First-principles data

## cadmium telluride
DFT (r2SCAN) results
a-axis length: 6.558 Å
ρ_calc: 5.653 g/cc
nearest-neighbor distance averaged over all atoms: 2.840 Å
average bond length from Cd to its 4 closest atoms: 2.840 Å
measured: a = 6.481 Å (zincblende, 298 K), density = 5.87 g/cm³ (zincblende)

## PtN₂O₂ (space group R-3m), under 2 GPa pressure
HSE06+D3 results
min. optical phonon freq. at Γ (imag. as negative): 65.78 cm-1

## SnPb₃STe₃ (space group Pmm2)
MACE-MPA-0 (machine-learned potential) results
enthalpy of formation: -0.4 eV/atom

## Pt₂Zn₂Sn (space group P-3m1)
MS1 results
V/N: 17 Å³ per atom